Calculated properties

formula; system; functional; remark; ΔE^f (q = -1, E_F = E_v, hydrostatic, ΔV/V_0 = -1.5%) [meV]; ΔE^f (q = -1, E_F = E_v, hydrostatic, ΔV/V_0 = +1.5%) [meV]; ΔE_form (+2% biaxial strain, (001) plane, q = -1, E_F at VBM) [meV]; E_form(ε = -1%) − E_form(ε = 0), uniaxial σ ∥ [100], q = -1, E_F = E_V, lowest-energy orientation [meV]; E_form(ε = +1%) − E_form(ε = 0), uniaxial σ ∥ [100], q = -1, E_F = E_V, lowest-energy orientation [meV]
4H-SiC; P-Cl pair (P_C–Cl_C), energetically preferred configuration in each charge state; HSE06; not checked against measurements; 591; -581; -1556; 176; -347